Formula	Symmetry	System	Method	Remark	²⁹Si isotropic hyperfine coupling constant [MHz]	Anisotropic ²⁹Si hyperfine constant b (A∥ = a + 2b) [MHz]
diamond cubic Si	Fd-3m	Pd on Si's site, charge -1, spin 1/2, about C1 symmetry, nucleus: Si with 4 Si at 2.34 to 2.36 Å, 3.85 Å from the atom with the most spin	r²SCAN on HSE06 geometries	not the lowest state that a search found; the ground state is unsure; rough, as it's sensitive to the k-mesh; the isotropic part lacks core polarization	-25.7	-3.02
beta-silicon nitride	-	interstitial Ti atom, charge +2, spin 1, about S6 symmetry, nucleus: Si with 4 N at 1.70 to 1.77 Å, 2.84 Å from the atom with the most spin, mean of 6 alike	DD-PBE0 on HSE06 geometries	the isotropic part lacks core polarization	-1.00	-0.61
α-quartz SiO2	P3221	N on O's site next to N on O's site, charge -1, spin 1/2, about C1 symmetry, nucleus: Si with 2 N at 1.64 to 1.67 Å and 2 O at 1.65 Å, 1.67 Å from the atom with the most spin	DD-PBE0 on HSE06 geometries	HSE06, which gave the structure, may spread the hole too far; the isotropic part lacks core polarization	54.0	1.67
4H-silicon carbide	-	N–vacancy defect pair (N_C–V_C), 4H polytype, charge 0, spin 1/2, on the hexagonal site of C and the quasi-cubic site of C, about Cs symmetry, nucleus: Si with 4 C at 1.88 to 1.91 Å, 3.11 Å from the atom with the most spin, mean of 2 alike	r²SCAN on HSE06 geometries	the isotropic part lacks core polarization	-10.7	-0.93